rutile GeO₂, ruthenium replacing germanium by r2SCAN (remark: this charge state isn't settled) → Bader charge of the Ru atom (defect charge +1) 2.23 e
cubic Dy₂O₃, interstitial ruthenium atom by r2SCAN → Bader charge of the Ru atom (defect charge -2) -0.72 e